DFT results

ordered In$_{0.8}$Al$_{0.2}$Sb in Cm by GGA-PBEsol (remark: without LO-TO splitting) → ω$_{max}$(Γ) 294 cm⁻¹
BiSbSe3 in R3m by PET-OMAD-S+D3(BJ) (machine-learned potential) (remark: without LO-TO splitting) → ω$_{max}$(Γ) 200 cm⁻¹
ordered Hf$_{0.8}$Zr$_{0.2}$N in Immm by PET-OMat-S (machine-learned potential) (remark: without LO-TO splitting) → ω$_{max}$(Γ) 512 cm⁻¹
GeSSe in P3m1 by RPBE+D3 (remark: without LO-TO splitting) → ω$_{max}$(Γ) 352 cm⁻¹